{"compound": "cubic BaSrAlTaO6(110) slab", "space_group": "F-43m", "method": "r2SCAN", "γ_surf [J/m2]": 1.39}
{"compound": "tetragonal Ca2MgPd13Si2(113) slab", "space_group": "P4mm", "method": "r2SCAN", "γ_surf [J/m2]": 1.44}
{"compound": "Cs3Pd2", "space_group": "R-3", "system": "(10-10) surface", "method": "r2SCAN", "remark": "perhaps lowered by a distortion", "γ_surf [J/m2]": 0.15}
{"compound": "cubic AgWO3(211) slab", "space_group": "Pm-3m", "method": "r2SCAN", "γ_surf [J/m2]": 0.77}